r2SCAN on HSE06 geometries predicts that Ga on Si's site next to Sc on Si's site in 4H-SiC (P63mc) (4H polytype, charge -1, spin 1/2, on the hexagonal site of Si and the quasi-cubic site of Si, about Cs symmetry, nucleus: C with 3 Si at 1.82 to 1.85 Å and 1 Sc at 2.10 Å, 3.59 Å from the atom with the most spin, mean of 2 alike) (remark: in a test radical the isotropic part was over 25% off the all-electron value) has a ¹³C Fermi contact term a of 3.52 MHz and a dipolar part of the ¹³C hyperfine interaction, (A∥ − A_iso)/2 of 3.33 MHz.